{"formula": "interstitial H in amorphous InGaZnO4 (cooling rate of 270 × 10¹² K/s)", "case": "168-atom sample no. 3, Fermi level at the conduction band minimum, against ½H2", "xc": "HSE06 (relaxed in HSE06)", "remark": "a learned potential made the glass; the activation energy is too high, to judge by measurements", "E_f + E_m (lowest formation energy, long-range migration barrier), q = +1 [eV]": 0.20}